Computed values

We ran r2SCAN+rVV10 on a 4-layer stack of WS2 in AbA CaC AcA CbC stacking (sites lettered from the bottom, anions in capitals) (remark: not checked against measurements) and found that its average electrostatic potential at the atoms of layer 2 relative to those of layer 1 (layers numbered from the bottom) is 60.3 mV, its transferred electron density Δn from layer 1 (lower) to layer 2 (upper) is -1.70 ×10¹² cm⁻², its average electrostatic potential at the atoms of layer 3 relative to those of layer 2 (layers numbered from the bottom) is 0.0 mV, its transferred electron density Δn from layer 2 (lower) to layer 3 (upper) is 0.00 ×10¹² cm⁻², its average electrostatic potential at the atoms of layer 4 relative to those of layer 3 (layers numbered from the bottom) is -60.3 mV and its transferred electron density Δn from layer 3 (lower) to layer 4 (upper) is 1.70 ×10¹² cm⁻².
When a 4-layer stack of WSe2 in AbA BaB AcA CaC stacking (sites lettered from the bottom, anions in capitals) is calculated with LDA (remark: not checked against measurements), the average electrostatic potential at the atoms of layer 2 relative to those of layer 1 (layers numbered from the bottom) is 12.1 mV, the average electrostatic potential at the atoms of layer 3 relative to those of layer 2 (layers numbered from the bottom) is -62.8 mV and the average electrostatic potential at the atoms of layer 4 relative to those of layer 3 (layers numbered from the bottom) is -14.4 mV.
We ran HSE06 on r2SCAN+rVV10 geometries on the AbA BcB AbA BcB AbA polytype of 5-layer MoS2 (registry given bottom first, anions in caps) (remark: not checked against measurements) and found that its average electrostatic potential at the atoms of layer 2 relative to those of layer 1 (layers numbered from the bottom) is -42.0 mV, its average electrostatic potential at the atoms of layer 3 relative to those of layer 2 (layers numbered from the bottom) is 49.7 mV, its average electrostatic potential at the atoms of layer 4 relative to those of layer 3 (layers numbered from the bottom) is -49.7 mV and its average electrostatic potential at the atoms of layer 5 relative to those of layer 4 (layers numbered from the bottom) is 42.0 mV.